Computed values

formula; symmetry; case; functional; result; experimental value
stishovite (SiO2); P42/mnm; (110) face, d_slab = 15.0 Å; DFT-PBE; surface energy 1.08 J/m²; SiO2 (amorphous): mean surface energy = 0.27 J/m² (surface enthalpy)
Sc3Ga2N5; I4/mmm; (110) surface, 6.6 Å film; DFT-PBE; theoretical band gap 0.83 eV; -
rhombohedral Al2GaInO6; R3; -; SevenNet-l3i5+D3(BJ) (machine-learned potential); bulk modulus 200 GPa; -
cubic Cs2TeI6 (111); Fm-3m; d_slab = 20.1 Å; SCAN; theoretical band gap 1.66 eV; bulk Cs2TeI6 (Fm-3m): band gap = 1.5 eV (indirect)